First-principles data

1. Si(111), with one Cl on each top Si atom, after adsorbing 10.4 Cl per nm², reaction Cl(g) → Cl(surface), 1.15 nm² cell: HSE06//r²SCAN+rVV10 (remark: r2SCAN+rVV10 missed its lab check on metals; a rebuilt layer, which a real surface needn't reach) average ΔE of reaction over the coverage range from zero to the present coverage -2.65 eV
2. the gas-phase dissociative electron attachment e⁻ + n-C3F7OCH3 → C2F5⁻ + CH3OCF2, parent molecule: heptafluoropropyl methyl ether: r²SCAN-D4//ωB97X-D3(BJ) (remark: not checked against measurements) 0 K thermochemical limit for the reaction 1.94 eV
3. amorphous TiO2 film surface with an areal OH density of 4.1/nm², reaction MoO2Cl2 → MoO2Cl* + Cl*, supercell area 1.46 nm², p_gas = 10 Pa: transition-state theory on rev-vdW-DF2//r²SCAN+rVV10 (remark: this method missed its lab check on sticking probabilities; one patch of a glass that a learned potential made; with estimated vibrations) log10[k(250 °C)/s⁻¹] for the adsorbed precursor state reacting 10.1
4. am-InGaZnO4 with a surface OH concentration of 6.9 per nm², surface Ga atom (bonded to 5 O; 4.4 Å below the adsorbate-free surface's top heavy atom) beside intact adsorbed BCl3, areal coverage of 0.86 per square nanometer: r²SCAN ΔSCF on r²SCAN+rVV10 geometries (remark: its lab check passed, but had no case like this; one small patch, and a learned potential made the glass; the surface is metastable, as it has a lower form; its calibration, in a metal, may not carry over; a bond of the surface opens) Ga 2p3/2 XPS peak position on a binding-energy scale zeroed at the adsorbate-free surface's vacuum level and calibrated with one measured line 1121.93 eV
5. oxygen vacancy with incorporated hydrogen near the interface between amorphous Al2O3 and the amorphous InGa3Zn2O8 beneath it, 4.9 Å into the a-InGa3Zn2O8 from interface 1: r²SCAN (remark: one site in one model; a lower structure may be missing; the passivant doesn't stay bonded at the defect; not checked against measurements) detachment energy of hydrogen as a free atom, with the charge state staying at +2 2.48 eV
6. ZnTe (space group F-43m), P on Te's site: HSE06 (remark: not checked against measurements) highest stable charge state 0.00 e, lowest stable defect charge state -1 e
7. HfZrO4 (space group Pc), Co migration by the interstitial mechanism, an ordered alloy, path: the lowest for long-range travel along one line, charge +3: r²SCAN (remark: a change of spin could lower the barrier; a rival form or path lies close; the supercell may bias an open shell's anisotropy; not checked against measurements) activation energy for migration under hydrostatic strain, volume change -1.5% 3.148 eV, activation energy for migration under hydrostatic strain, volume change +1.5% 3.143 eV, hopping barrier for (001) biaxial strain of -2% 3.223 eV, hopping barrier for (001) biaxial strain of +2% 3.157 eV, Em under [100] uniaxial stress at -1% strain 3.153 eV, Em under [100] uniaxial stress at +1% strain 3.147 eV
8. neutral Na atom interacting with a neutral S atom in vacuum, lowest-lying state found, unrestricted orbitals: scalar-relativistic LDA (remark: unlike r2SCAN's) 2M_S at R = 0.2 Å 3
9. wurtzite AlN alloyed with Ca and Ti at 16.7% and 16.7% of the cation sites, respectively, (0001) film, εxx = εyy = -2%, single SQS cell (Al32Ca8Ti8N48): LDA (remark: not checked against measurements) longitudinal wave velocity along the c axis at constant electric displacement 9.12 km s⁻¹
10. β-ZrF4(-111) surface, reaction Zr* + 4 F* → Zr vacancy + ZrF4(g) at a top Zr atom (originally bonded to 6 F), surface area of 1.80 nm² per cell: RPBE//r²SCAN+rVV10 (remark: not checked against measurements) energy change on desorption of the etch product 0.52 eV
11. surface step RuCl4* + B* → RuCl3* + BCl* on the (0001) face of ruthenium: harmonic transition-state theory on RPBE//rev-vdW-DF2 (remark: the saddle is only one stage's, and another may be higher; DFT didn't follow the whole path) 200 °C forward rate constant per site at unit coverages, log10(k/s⁻¹) 6.1, 300 °C forward rate constant per site at unit coverages, log10(k/s⁻¹) 7.2, 400 °C forward rate constant per site at unit coverages, log10(k/s⁻¹) 8.0, 300 °C reverse rate constant per site at unit coverages, log10(k/s⁻¹) 4.3
12. Cu (space group #225), C interstitial migration, CH4/H2 atmosphere at 1 bar per gas, treated as a dilute solid solution with no compound precipitation: r²SCAN + harmonic transition-state theory (remark: this method missed its lab check on diffusivities) log₁₀ of the permeability Φ (atoms m⁻¹ s⁻¹) at 100 °C -34.9, log₁₀ of the permeability Φ (atoms m⁻¹ s⁻¹) at 400 °C -6.6, log₁₀ of the permeability Φ (atoms m⁻¹ s⁻¹) at 800 °C 6.7
13. bcc Mo(110) / Al-terminated θ-CuAl2(110) junction, bottom-to-top order, 11:4 surface-cell match, maximum strain 2.6%, 13° twist between close-packed rows of successive crystals: r²SCAN (remark: an idealized interface; a lower structure may exist) interlayer spacing between the lower Mo and the upper CuAl2 2.16 Å, shortest interfacial Mo–Al bond length, lower Mo to upper CuAl2 2.58 Å, shortest interfacial Mo–Cu bond length, lower Mo to upper CuAl2 2.56 Å
14. gas-phase dissociative ionization e⁻ + HNEt2 → CH3CH2NHCH2⁺ + CH3 + 2 e⁻, parent molecule: diethylamine: B2GP-PLYP-D3(BJ)//ωB97X-D3(BJ) (remark: this method's mean absolute error is over its lab check's limit) 0 K thermochemical limit for the reaction 9.03 eV
15. wurtzite BeO (space group P63mc), Si on Be's site: DD-RSH-CAM closest silicon–oxygen distance, charge state +2 1.62 Å, distance of the Si atom from the lattice site, charge +2 0.02 Å, closest silicon–oxygen distance, charge state 0 1.70 Å, distance of the Si atom from the lattice site, charge 0 0.38 Å, closest silicon–oxygen distance, charge state -2 1.82 Å, distance of the Si atom from the lattice site, charge -2 0.51 Å
16. the gas-phase dissociative ionization e⁻ + SiMeCl → SiMe⁺ + Cl + 2 e⁻: PBE0-D3(BJ)//ωB97X-D3(BJ) (remark: not checked against measurements) 0 K thermochemical limit for the reaction 11.59 eV